[r2SCAN+rVV10] NH2 on F/H-terminated GaN(10-10) (one F atop every surface Ga, one H atop every surface N), associative (non-dissociative) adsorption at 1.01 nm⁻²: min. d(H···N), H-bond with surface N-H as the donor = 2.28 angstrom, largest change in N–H bond distance upon adsorption = -0.002 angstrom